{"formula": "BrF5Fe2", "sg": "P4/mmm", "xc": "r²SCAN", "net moment [μB per atom]": 0.00}
{"formula": "Au2Y", "sg": "I4/mmm", "xc": "r²SCAN", "net moment [μB per atom]": 0.00}
{"formula": "NpRh2As2", "sg": "I4/mmm", "xc": "GGA-PBE", "net moment [μB per atom]": 0.00}
{"formula": "CoScTaO5", "sg": "Cmc21", "xc": "GGA-PBE", "net moment [μB per atom]": 0.00}
{"formula": "AgSe4Sn2Y", "sg": "Cmmm", "xc": "r²SCAN", "net moment [μB per atom]": 0.00}
{"formula": "CCaY2", "sg": "P-3m1", "xc": "r²SCAN", "net moment [μB per atom]": 0.13}
{"formula": "Be5SiB3", "sg": "Imm2", "xc": "GGA-PBE", "net moment [μB per atom]": 0.00}
{"formula": "K2GaF5", "sg": "P4/mmm", "xc": "r2SCAN+rVV10", "net moment [μB per atom]": 0.00}
{"formula": "CrO", "sg": "C2", "xc": "r2SCAN+U", "net moment [μB per atom]": 0.00}
{"formula": "CrF7Ru", "sg": "P21/m", "xc": "r2SCAN+U", "net moment [μB per atom]": 0.00}
{"formula": "Cl7CsNa2Pb2", "sg": "I4/mmm", "xc": "GGA-PBEsol", "net moment [μB per atom]": 0.00}
{"formula": "brownmillerite Fe2O5Sr2", "sg": "Ima2", "xc": "r2SCAN+U+rVV10", "net moment [μB per atom]": 0.00}